Calculated properties

| formula | space group | system | functional | remark | highest zone-center phonon frequency [cm-1] |
|---|---|---|---|---|---|
| tetragonal magnesium silver aluminum selenide (Mg2AgAlSe4) | I-42m, #121 | under biaxial strain of +1.6% in the (001) plane | DFT-PBEsol | without LO-TO splitting | 346 |
| MgCdZn2O4 | Cmmm | +2.25% shear strain between [010] and [001] | SevenNet-0 (machine-learned potential) | without LO-TO splitting | 527 |
| tetragonal tin carbide (Sn2C) | I-4m2, #119 | - | hybrid DFT (HSE06) | without LO-TO splitting | 642 |
| Rb2Cu2HfS4 | C222 | +1.5% uniaxial strain along [001] | HSEsol | without LO-TO splitting | 396 |
| 2H-chromium disulfide | - | [11-20]–[0001] shear strain: +5.4% | rVV10 | without LO-TO splitting | 488 |
| tetragonal PbSe2 (lead diselenide) | I4/mcm, #140 | under biaxial strain of -0.75% in the (001) plane | DFT (LDA) | without LO-TO splitting | 260 |
| La3Y3Zn3Mg2Al | Imm2 | - | DFT-PBEsol | without LO-TO splitting | 232 |
| monoclinic ScAlO3 (scandium aluminate) | P21/m, #11 | under biaxial strain of +3% in the (100) plane | DFT-PBEsol | without LO-TO splitting | 770 |